First-principles data

Task: estimate the DFT (PBEsol) result for PtS (P42/mmc) (-1.5% biaxial strain in the (100) plane) (remark: without LO-TO splitting).
Answer: highest phonon wavenumber at q = 0 (without LO–TO splitting) 496 cm^-1

Task: estimate the MACE-MPA-0 (machine-learned potential) result for triclinic silver zinc indium selenide (AgZn3InSe5) (P1) (remark: without LO-TO splitting).
Answer: highest phonon wavenumber at q = 0 (without LO–TO splitting) 220 cm^-1

Task: estimate the DFT (r2SCAN) result for β-W (biaxial ε_∥ = +2.4%, (110) plane) (remark: without LO-TO splitting).
Answer: highest phonon wavenumber at q = 0 (without LO–TO splitting) 238 cm^-1

Q: What does MACE-MPA-0 (machine-learned potential) give for cubic Ca2HgPb intermetallic (Fm-3m) (lattice fixed to that of Ca2HgGe) (remark: without LO-TO splitting)?
A: The highest phonon wavenumber at q = 0 (without LO–TO splitting) is 189 cm^-1.

Task: estimate the r²SCAN+D3(BJ) result for As4Se3Te3 (Cm) (-1% biaxial strain in the (100) plane) (remark: without LO-TO splitting).
Answer: highest phonon wavenumber at q = 0 (without LO–TO splitting) 237 cm^-1

Q: What does DFT (PBEsol) give for monoclinic TaWMo2 intermetallic (C2/m) (remark: without LO-TO splitting)?
A: The highest phonon wavenumber at q = 0 (without LO–TO splitting) is 254 cm^-1.

Task: estimate the SevenNet-l3i5 (machine-learned potential) result for hexagonal LaPtZn intermetallic (P63/mmc) (remark: doubtful: it relaxed to a cell whose proportions differ from the given one's by over 8%; without LO-TO splitting).
Answer: highest phonon wavenumber at q = 0 (without LO–TO splitting) 171 cm^-1

Task: estimate the DFT (PBEsol) result for Al2PSb (R3m) (-4.5% biaxial strain in the (10-10) plane) (remark: without LO-TO splitting).
Answer: highest phonon wavenumber at q = 0 (without LO–TO splitting) 447 cm^-1

In experiments on unstrained ZrO2 (monoclinic, P21/c), the highest zone-centre phonon is 757 cm⁻¹ (highest Raman-active mode, Raman spectroscopy).
Q: What does DFT (r2SCAN) give for anatase-type ZrO2 (I41/amd) (-1.2% biaxial strain in the (110) plane) (remark: without LO-TO splitting)?
A: The highest phonon wavenumber at q = 0 (without LO–TO splitting) is 627 cm^-1.

Q: What does DFT (LDA) give for monoclinic NaO2F2 (C2/m) (remark: without LO-TO splitting)?
A: The highest phonon wavenumber at q = 0 (without LO–TO splitting) is 1641 cm^-1.

Task: estimate the hybrid DFT (HSE06) result for Pt3Ag2 (P-3m1) (remark: without LO-TO splitting).
Answer: highest phonon wavenumber at q = 0 (without LO–TO splitting) 174 cm^-1

Task: estimate the PET-OMat-S (machine-learned potential) result for hexagonal cerium palladium antimonide (CePdSb) (P63/mmc) (remark: without LO-TO splitting).
Answer: highest phonon wavenumber at q = 0 (without LO–TO splitting) 187 cm^-1

Q: What does hybrid DFT (HSE06) give for hexagonal ordered Hf0.5Zr1.5NbN3 (P-6m2) (remark: without LO-TO splitting)?
A: The highest phonon wavenumber at q = 0 (without LO–TO splitting) is 670 cm^-1.

Q: What does DFT (r2SCAN) give for trigonal scandium copper gallium oxide (ScCu2GaO4) (P-3m1) (biaxial ε_∥ = +1.5%, (0001) plane) (remark: without LO-TO splitting)?
A: The highest phonon wavenumber at q = 0 (without LO–TO splitting) is 751 cm^-1.

Q: What does DFT (LDA) give for monoclinic K2CdBr2Cl2 (C2/m) (remark: without LO-TO splitting)?
A: The highest phonon wavenumber at q = 0 (without LO–TO splitting) is 245 cm^-1.

Task: estimate the DFT (r2SCAN) result for Al2NP (P3m1) (remark: without LO-TO splitting).
Answer: highest phonon wavenumber at q = 0 (without LO–TO splitting) 665 cm^-1